Within r2SCAN meta-GGA, mercury incorporated on the silver sublattice in chalcopyrite silver aluminum disulfide (site fraction 1/8) is found to have a lattice parameter a of 5.791 Å, a cell parameter along the c axis of 10.30 Å, an average bond length at the dopant site (4 nearest neighbors) of 2.742 Å and a per-atom volume change ΔV/V0 of 1.652 %.
Within rev-vdW-DF2, gold incorporated on the tin sublattice in PbCl2-type tin(II) chloride (site fraction 1/8) is found to have a lattice parameter a of 7.855 Å, a unit-cell parameter b of 4.252 Å, a cell parameter along the c axis of 9.341 Å, an average bond length at the dopant site (7 nearest neighbors) of 2.908 Å and a per-atom volume change ΔV/V0 of 0.241 %.